Computed values

| Compound | System | Theory | Remark | Result |
|---|---|---|---|---|
| amorphous In-Zn oxide (In:Zn = 1:1) | O atom (neighbours Zn at 1.90 Å (which has 4 O), Zn at 1.98 Å (4 O), Zn at 2.00 Å (4 O), In at 2.13 Å (5 O)), defect-free, quenched sample 7, 1 eV broadening, energy scale calibrated to ZnO's measured peak | LAK with a full core hole on r2SCAN geometries | not checked against measurements; a learned potential made the glass | O K-edge XAS peak cross-section (1st of 3 peaks) 0.93 Mb; O K-edge XANES peak height (absolute cross section, 2nd of 3 peaks) 0.99 Mb; O K-edge absorption cross section at the 3rd of 3 peaks 0.43 Mb |
| amorphous indium-zinc oxide (1:2 In:Zn) | O atom (neighbours Zn at 1.92 Å (which has 4 O), Zn at 1.98 Å (5 O), In at 2.07 Å (6 O)), quenched, defect-free, sample ID 3, 1 eV broadening applied, energy calibrant: measured ZnO peak | r2SCAN with half a core hole | not checked against measurements; a learned potential made the glass | O K-edge XAS peak cross-section (1st of 3 peaks) 1.21 Mb; O K-edge XANES peak height (absolute cross section, 2nd of 3 peaks) 0.69 Mb; O K-edge absorption cross section at the 3rd of 3 peaks 0.58 Mb |
| underdense amorphous InGaZnO₄ of density 4.75 g/cm³ | O atom (neighbours Ga at 1.81 Å (which has 4 O), Zn at 1.90 Å (4 O), Zn at 1.92 Å (4 O)), quenched, defect-free, sample ID 5, 1 eV broadening applied, energy calibrant: measured ZnO peak | LAK with a full core hole on r2SCAN geometries | not checked against measurements; a learned potential made the glass | O K-edge XAS peak cross-section (1st of 2 peaks) 1.41 Mb; O K-edge XANES peak height (absolute cross section, 2nd of 2 peaks) 0.47 Mb |
| amorphous gallium-zinc oxide (1:2 Ga:Zn) | O atom (neighbours Ga at 1.86 Å (which has 4 O), Zn at 2.01 Å (4 O), Zn at 2.01 Å (4 O), Zn at 2.18 Å (4 O); 2.73 Å from the defect) at an O vacancy (charge +2; the missing O was bonded to 4 Zn; nearest metals Zn at 2.1 Å, Zn at 2.4 Å, Zn at 2.5 Å, Zn at 2.9 Å and Ga at 3.0 Å), 1 eV broadening applied, energy calibrant: measured ZnO peak | r2SCAN with half a core hole | not checked against measurements; a learned potential made the glass; includes a lasting rearrangement of the glass | O K-edge XAS peak cross-section (1st of 2 peaks) 0.98 Mb; O K-edge XANES peak height (absolute cross section, 2nd of 2 peaks) 1.47 Mb |
| amorphous In-Ga-Zn oxide (In:Ga:Zn = 3:1:2) | O atom (neighbours Zn at 1.92 Å (which has 4 O), In at 2.03 Å (5 O), In at 2.11 Å (6 O)), defect-free, quenched sample 6, 1 eV broadening, energy scale calibrated to ZnO's measured peak | r2SCAN with half a core hole | not checked against measurements; a learned potential made the glass | O K-edge XAS peak cross-section (1st of 2 peaks) 0.83 Mb; O K-edge XANES peak height (absolute cross section, 2nd of 2 peaks) 1.03 Mb |
| In-Ga-Zn oxide (amorphous, 10:1:1 metal atomic ratio) | O atom (neighbours In at 2.06 Å (which has 5 O), In at 2.11 Å (5 O), In at 2.15 Å (5 O)), quenched, defect-free, sample ID 5, 1 eV broadening applied, energy calibrant: measured ZnO peak | r2SCAN with half a core hole | not checked against measurements; a learned potential made the glass | O K-edge XAS peak cross-section (1st of 2 peaks) 0.99 Mb; O K-edge XANES peak height (absolute cross section, 2nd of 2 peaks) 0.93 Mb |
| amorphous gallium-zinc oxide (1:1 Ga:Zn) | O atom (neighbours Ga at 1.85 Å (which has 4 O), Ga at 1.88 Å (5 O), Zn at 1.95 Å (4 O)), quenched, defect-free, sample ID 1, 1 eV broadening applied, energy calibrant: measured ZnO peak | r2SCAN with half a core hole | not checked against measurements; a learned potential made the glass | O K-edge XAS peak cross-section (1st of 3 peaks) 0.88 Mb; O K-edge XANES peak height (absolute cross section, 2nd of 3 peaks) 1.41 Mb; O K-edge absorption cross section at the 3rd of 3 peaks 1.04 Mb |
| amorphous In-Zn oxide (In:Zn = 5:1) | O atom (neighbours In at 2.05 Å (which has 4 O), In at 2.15 Å (5 O), In at 2.25 Å (5 O), In at 2.38 Å (6 O); 2.63 Å from the defect) at an O vacancy (charge +2; the missing O was bonded to 2 In and 2 Zn; nearest metals Zn at 2.3 Å, In at 2.4 Å, In at 2.4 Å, Zn at 2.7 Å and In at 3.8 Å), 1 eV broadening, energy scale calibrated to ZnO's measured peak | LAK with a full core hole on r2SCAN geometries | not checked against measurements; a learned potential made the glass | O K-edge XAS peak cross-section (1st of 3 peaks) 1.01 Mb; O K-edge XANES peak height (absolute cross section, 2nd of 3 peaks) 0.50 Mb; O K-edge absorption cross section at the 3rd of 3 peaks 0.62 Mb |
| amorphous indium-gallium oxide (1:5 In:Ga) | O atom (neighbours Ga at 1.89 Å (which has 4 O), Ga at 1.93 Å (5 O), In at 2.25 Å (6 O), Ga at 2.26 Å (5 O)), quenched, defect-free, sample ID 6, 1 eV broadening applied, energy calibrant: measured ZnO peak | r2SCAN with a full core hole | not checked against measurements; a learned potential made the glass | O K-edge XAS peak cross-section (1st of 3 peaks) 1.38 Mb; O K-edge XANES peak height (absolute cross section, 2nd of 3 peaks) 0.74 Mb; O K-edge absorption cross section at the 3rd of 3 peaks 0.76 Mb |
| amorphous indium-gallium oxide (1:2 In:Ga) | O atom (neighbours Ga at 1.85 Å (which has 4 O), Ga at 1.89 Å (4 O), Ga at 1.96 Å (5 O)), quenched, defect-free, sample ID 2, 1 eV broadening applied, energy calibrant: measured ZnO peak | r2SCAN with a full core hole | not checked against measurements; a learned potential made the glass | O K-edge XAS peak cross-section (1st of 4 peaks) 0.97 Mb; O K-edge XANES peak height (absolute cross section, 2nd of 4 peaks) 0.88 Mb; O K-edge absorption cross section at the 3rd of 4 peaks 0.87 Mb; σ_abs at the 4th of 4 O K-edge maxima 0.75 Mb |
| In-Ga-Zn oxide (amorphous, 1:1:4 metal atomic ratio) | O atom (of a hydroxyl; neighbours Zn at 2.03 Å (which has 4 O), Zn at 2.12 Å (5 O), In at 2.14 Å (5 O); H at 0.995 Å; 1.0 Å from the defect) at interstitial H (charge +1; as a hydroxyl; nearest metals Zn at 2.4 Å, Zn at 2.4 Å, Zn at 2.4 Å, Zn at 2.6 Å and In at 2.7 Å), 1 eV broadening applied, energy calibrant: measured ZnO peak | r2SCAN with half a core hole | not checked against measurements; a learned potential made the glass; includes a lasting rearrangement of the glass | O K-edge XAS peak cross-section (1st of 2 peaks) 1.44 Mb; O K-edge XANES peak height (absolute cross section, 2nd of 2 peaks) 0.60 Mb |
| In-Ga-Zn oxide (amorphous, 1:4:1 metal atomic ratio) | O atom (neighbours Ga at 1.83 Å (which has 4 O), Ga at 1.90 Å (4 O), Zn at 2.00 Å (4 O); 2.4 Å from the defect) at an O vacancy (charge +2; the missing O was bonded to 2 Ga and 1 Zn; nearest metals Ga at 2.3 Å, Zn at 2.4 Å, Ga at 2.6 Å, Ga at 3.5 Å and Ga at 3.6 Å), 1 eV broadening applied, energy calibrant: measured ZnO peak | LAK with a full core hole on r2SCAN geometries | not checked against measurements; a learned potential made the glass | O K-edge XAS peak cross-section (1st of 4 peaks) 1.07 Mb; O K-edge XANES peak height (absolute cross section, 2nd of 4 peaks) 0.84 Mb; O K-edge absorption cross section at the 3rd of 4 peaks 0.44 Mb; σ_abs at the 4th of 4 O K-edge maxima 0.43 Mb |